Simulation summary

r2SCAN gives (100) cleavage through a layer of substitutional W on Mo sites in Mo [Im$\bar{3}$m, #229] (W areal density 2.52 nm⁻², i.e. 1 per 4 in-plane primitive cells, uncharged cell, interlayer spacing 1.58 Å at the cut) (remark: this method missed its lab check; r2SCAN probably overstates the clean faces' magnetism) a change in relaxed work of separation per W atom (bulk-to-surface segregation energy, negative if embrittling) of 0.45 eV and a relative shift of the relaxed separation work from the pure-crystal value of 2.7 %.